CaLaZn (Cm)
functional: DFT (LDA)
electronic DOS in a window of about ±0.4 eV centered on the Fermi energy: 1.034 states/eV per atom